Calculated properties

Task: estimate the HSE result for ordered BaSrAlTa0.5Nb0.5O6 in Pmmm, orthorhombic.
Answer: computed band gap 4.6 eV

Q: What does HSE give for chrysoberyl (BeAl2O4)?
A: The computed band gap is 8.4 eV.
Experiment gives it a band gap of 9.0 eV (approximate value).

Q: What does an optimally tuned hybrid with spin-orbit coupling give for YScO3 in P6_3cm, hexagonal?
A: The computed band gap is 5.8 eV.
In the lab, YScO3 (amorphous) shows a band gap of 6.0 eV (film).

Q: What does r²SCAN give for ZrB2 in I4_1/amd, tetragonal?
A: The computed band gap is 0.0 eV.